Within DFT (PBEsol), In5N4Sb [I-4, #82] is found to have an atomic volume of 18.1 Å^3/atom.

Within DFT (r2SCAN), Na2O6TeTi [R-3, #148] is found to have a directionally averaged hole effective mass (harmonic mean) of 2.358 m_e.

Sn2TiTe6 (tin titanium telluride) [C2/m, #12] was studied in rev-vdW-DF2, where its electronic DOS in a window of about ±0.2 eV centered on the Fermi energy equals 0.637 states/eV per atom.

Within DFT (PBEsol), Sc2IrNi3 [R-3m] is found to have a minimum optical phonon frequency ω_min at the Γ point (imaginary modes negative) of 89.85 cm^-1.

VNi5 [P-62m] was studied in DFT (r2SCAN), where its calculated electronic band gap equals 0.00 eV.

La2CCl2 [P-3m1] was studied in HSE06+D3(BJ), where its calculated electronic band gap equals 1.05 eV.

the Ni-Cu-Al compound Ni2CuAl2 [P3m1, #156] was studied in hybrid DFT (HSE06) (remark: without LO-TO splitting), where its highest phonon wavenumber at q = 0 (without LO–TO splitting) equals 378 cm^-1.

the Sr-Co-In compound SrCo2In2 [I4/mmm, #139] was studied in DFT (r2SCAN), where its atomic volume equals 20.4 Å^3/atom.

YZn2AlGa [F222] was studied in hybrid DFT (HSE06), where its atomic volume equals 18.3 Å^3/atom.

BeCu2GeS3Se [Cm, #8] was studied in DFT (PBEsol), where its G_Hill equals 39.21 GPa, its Young's modulus E in the Hill approximation equals 102.1 GPa, its maximum zone-centre phonon frequency ω_max of the modelled cell equals 549.3 cm^-1, its excess enthalpy over a mechanical mixture of I-42m BeCu2GeS4 and I-42m BeCu2GeSe4 equals 4.183 meV atom⁻¹, its VRH Poisson's ratio equals 0.302 and its polycrystalline longitudinal sound velocity equals 5.515 km/s.

Within DFT (PBEsol), SnHfSi2O8 [C2/m] is found to have a directionally averaged hole effective mass (harmonic mean) of 1.497 m_e, a G_Hill of 132.2 GPa, a Young's modulus E in the Hill approximation of 337.0 GPa, a VRH Poisson's ratio of 0.275 and a polycrystalline longitudinal sound velocity of 8.004 km/s.

the Zr-Pt-Ni compound ZrPtNi4 [F-43m, #216] was studied in HSE03, where its atomic volume equals 12.7 Å^3/atom.